When the (11-20) surface plane of ordered CsYS₁.₅Te₀.₅ (space group P3m1) (10.3 Å slab) is calculated with HISS+SOC, the VBM depth below vacuum is 4.08 eV.
We ran LDA on a neutral vacancy on the sulfur sublattice (V_{S}) (next to 4 Pb and 2 Sn) in lead cadmium tin sulfide (PbCdSn₂S₄) (space group Pm) (simulation box of 32 atoms) and found that its calculated highest occupied to lowest unoccupied eigenvalue gap is 0.000 eV.
When the (111) surface plane of intermetallic VCr (space group Fd-3m) (6.6 Å slab) is calculated with r²SCAN, the E_surf is 3.53 J/m².
When the (001) surface plane of GaVO₄ (gallium vanadate) (space group C2/m) (12.4 Å slab) is calculated with r²SCAN, the E_vac − E_CBM is 4.84 eV.
We ran TM on bismuth on the germanium site (Bi_{Ge}) (next to 2 Ge and 2 Si) in Sn₂SiGe₃ (space group Pmm2) (substituted fraction x = 1/12) (remark: doubtful: it includes the strain energy of another functional's geometry) and found that its energy of substitution is 1.01 eV.
We ran r²SCAN on scandium on the zirconium site (Sc_{Zr}) (next to 2 Ni and 10 Si) in zirconium nickel silicide (Zr₂NiSi₃) (space group Fmmm) (substituted fraction x = 1/8) and found that its DOS within ~0.4 eV of E_F is 0.293 states/eV per atom.
When Bi substituting for Sn in UAu2Sn (space group R-3m) (1 in 8) is calculated with PET-OMat-S (machine-learned potential), the energy of substitution is 0.57 eV.
When copper iron antimonide (CuFeSb) (space group P4/nmm) is calculated with PET-OMat-S (machine-learned potential) (remark: without LO-TO splitting), the top zone-centre optical mode is 237 cm^-1.
When the (11-20) surface plane of intermetallic SrCuBi (space group P6₃/mmc) (6.9 Å slab) is calculated with PBEsol (remark: doubtful), the WF is 3.79 eV.
We ran HSE06 on neutral interstitial hydrogen (Hᵢ) in intermetallic La₂ScZn (space group P4mm) (simulation box of 32 atoms) and found that its DOS within ~0.4 eV of E_F is 0.906 states/eV per atom.
When nickel on the ruthenium site (Ni_{Ru}) in strontium ruthenium niobium oxide (Sr₂RuNbO₆) (space group Fm-3m) (substituted fraction x = 1/4) is calculated with r²SCAN, the lattice parameter a is 7.941 angstrom, the average of the 6 shortest interatomic distances from the doping site is 1.980 angstrom and the relative change in mean atomic volume is -0.932 %.
We ran r²SCAN on the (100) surface plane of lanthanum gallium antimonide (La₄GaSb) (space group C2/c) (12.3 Å slab) and found that its mean nearest-neighbour (NN) spacing is 3.148 angstrom, its film thickness t from the outermost nuclear positions is 11.09 angstrom and its smallest interatomic separation is 3.004 angstrom.
When ordered In₀.₂₅Ga₀.₇₅As (space group Pm) is calculated with HSE06, the calculated largest gap near E_F is 0.798 eV and the calculated highest occupied to lowest unoccupied eigenvalue gap is 0.798 eV. In the lab, In0.25Ga0.75As (alloy, F-43m) shows a band gap of 1.18 eV (film, strained on GaAs, optical measurement).
We ran r²SCAN on cadmium on the antimony site (Cd_{Sb}) in copper indium antimonide (Cu₄InSb) (space group F-43m) (substituted fraction x = 1/4) and found that its lattice parameter a is 7.123 angstrom, its average of the 16 shortest interatomic distances from the doping site is 2.951 angstrom and its relative change in mean atomic volume is -1.337 %.
We ran r2SCAN+D3(BJ) on the (001) surface plane of intermetallic Zr₈Cu (space group I4/mmm) (6.3 Å slab) and found that its WF is 3.65 eV.
We ran HSE06 on the (11-20) surface plane of vanadium hafnium niobium carbide (VHfNbC₃) (space group P3m1) (6.2 Å slab) and found that its calculated band-gap energy is 0.00 eV.
We ran r²SCAN on the (100) surface of RuB2 (space group Pmmn) (14.3 Å film) and found that its mean nearest-neighbour (NN) spacing is 1.906 angstrom, its film thickness t from the outermost nuclear positions is 12.75 angstrom and its smallest interatomic separation is 1.708 angstrom.
We ran HSE06 on the (110) surface plane of intermetallic FePt₄Pd₄ (space group I4/mmm) (5.8 Å slab) and found that its calculated band-gap energy is 0.00 eV.
When Sc₂Mn₂FeCo₃C₂ (space group Fmmm) is calculated with HSE12 (remark: doubtful: it includes the strain energy of another functional's geometry), the E_mix (ref. ScMnCo₂C and ScMnFe₂C, both P4/mmm) is 15.22 meV atom⁻¹.
When the (110) surface plane of intermetallic FeZn (space group P4/mmm) (10.7 Å slab) is calculated with HSE06 (remark: doubtful: the cells may be in different spin or electronic states, so their differences needn't come from the stated change), the net magnetic moment μ is 1.41 μB/atom.
When a 2D form of ordered Hf₀.₇₅Zr₀.₂₅S₀.₅Se₁.₅ (space group Pm) (1L nanosheet) is calculated with rVV10, the directionally averaged hole effective mass (harmonic mean) is 0.195 m_0.
We ran r²SCAN on a substitutional rhenium atom (Re_{Ir}) in fcc iridium (doped with 3.7% rhenium) and found that its lattice parameter a is 3.844 angstrom, its average of the 12 shortest interatomic distances from the doping site is 2.688 angstrom and its relative change in mean atomic volume is 0.021 %.
We ran vdW-DF3-opt1 on the (11-20) surface plane of zinc hafnium nitride (ZnHfN₂) (space group R-3m) (6.6 Å slab) and found that its VBM depth below vacuum is 4.70 eV.
We ran PBEsol on intermetallic La₂Pd₂Cu (space group Immm) and found that its Debye temperature from elastic wave velocities is 186.7 K.
When lead cadmium selenide (Pb₅CdSe₆) (space group C2/m) is calculated with MACE-MPA-0 (machine-learned potential), the lowest optical-branch frequency at the BZ center (negative for an imaginary mode) is 31.30 cm^-1.
We ran LDA on a 2D form of ordered Hf₀.₈Ti₀.₂S₀.₂Se₁.₈ (space group Cm) (1L nanosheet) (remark: doubtful: it includes the strain energy of another functional's geometry) and found that its ΔH_f is -1.25 eV per atom.
When B2 nickel monoaluminide is calculated with PBEsol+DMFT, the maximum dynamically screened moment of a d shell in the paramagnetic state is 0.049 Bohr magnetons and the largest instantaneous d-electron local moment is 0.930 Bohr magnetons.
We ran HSE06 on gallium on the silicon site (Ga_{Si}) (site 1 of 4) in TiSi₄TaC₆ (space group P3m1) (substituted fraction x = 1/16) and found that its energy of substitution is 1.28 eV.
When Ca3TaN3 (space group Cmcm) is calculated with PBEsol, the isotropic shear modulus μ (Hill approximation) is 47.28 GPa, the Young's modulus (Voigt–Reuss–Hill average) is 120.0 GPa, the VRH Poisson's ratio is 0.269, the polycrystalline P-wave velocity is 5.540 km/s and the transverse elastic wave velocity in the polycrystal is 3.114 km/s.
When the (100) surface plane of niobium titanium molybdenum carbide (Nb₂TiMoC₄) (space group I-4m2) (11.0 Å slab) is calculated with r²SCAN, the E_surf is 1.47 J/m².
When Ni substituting for Pt in TiIrPt2 (space group P4/mmm) (1 in 16) is calculated with PBEsol, the energy of substitution is 0.46 eV.
We ran r²SCAN on a neutral vacancy on the scandium sublattice (V_{Sc}) (next to 3 C) in Sc₄Ga₂CN (space group P-3m1) (simulation box of 32 atoms) and found that its DOS within ~0.4 eV of E_F is 0.544 states/eV per atom.